DFT results

According to hybrid DFT (HSE06), KO6RbTa2 (#225) has a computed band gap of 3.52 eV.
At the DFT (r2SCAN) level, CaLaNi4 (#216) shows an energy above competing phases of 12 meV/atom and a states at Fermi level of 0.95 per eV per atom.
According to DFT (r2SCAN), Ca3Co2O6 (#167) has a density of 4.54 g/cm³, an energy above competing phases of 37 meV/atom and a cohesive energy of 5.35 eV/atom.
At the DFT (r2SCAN) level, the (101) surface of C2PbSi (#122) (remark: may be polar) shows a surface energy of 1.29 J/m2.
According to DFT (r2SCAN), zircon gadolinium vanadate has a mean surface energy of the equilibrium shape of 0.76 J/m², a share of the equilibrium shape on its main form of face of 66 %, a flatness of the equilibrium shape of 1, an elongation of the equilibrium shape of 1.76, a sphericity of the equilibrium shape of 0.84 and a formation energy of a 5 nm particle of -3.158 eV per atom.
According to an estimate of Ce³⁺'s light (r2SCAN+U ΔSCF and a learned potential's force constants), Ca3Li4N6Si2 (#12) has an estimated Stokes shift of Ce³⁺ of 0.21 eV and an estimated width of each of Ce³⁺'s two emission bands at 300 K of 192 meV.
At the DFT (r2SCAN) level, Ga8HfNi10Zn (#87) shows a net moment of 0.00 μB/atom.
At the DFT (r2SCAN) level, GeW (#129) shows a bulk modulus of 215 GPa.
At the r2SCAN+rVV10 level, Bi16Mg18Na18RhSn (#99) shows an energy of formation of -0.46 eV/atom.
At the r2SCAN+rVV10 level, Be7O6S (#173) shows an energy of formation of -2.61 eV/atom.
At the DD-r2SCANH with spin-orbit coupling level, delafossite copper aluminum oxide (#166) shows a computed band gap of 3.98 eV.
At the r2SCAN+rVV10 level, BiGe2Pd6 (#189) shows a volume of 16.1 Å³/atom.
According to r2SCAN+U, with faces that a learned potential relaxed and DFT didn't, Na3CuF6 (Ia-3) has a formation energy of a 5 nm particle, from slabs that a learned potential relaxed and DFT didn't of -2.423 eV per atom.
According to DFT (r2SCAN), Al2O6Te (#162) has a density of 5.53 g/cm³, an energy above competing phases of 90 meV/atom and a cohesive energy of 5.23 eV/atom.
According to HSE06 (on a learned potential's structures, which DFT didn't relax again where its forces were small, with any size correction from that potential's own relaxations, and in HSE06's lattice), Ca2Mo3O8 (R-3m) has a migration barrier for interstitial Cu along the easiest path, by HSE06 of 3.04 eV.
According to DFT (PBEsol), Hf3Os2Pd2 (I4/mmm) has a bulk modulus of 214 GPa.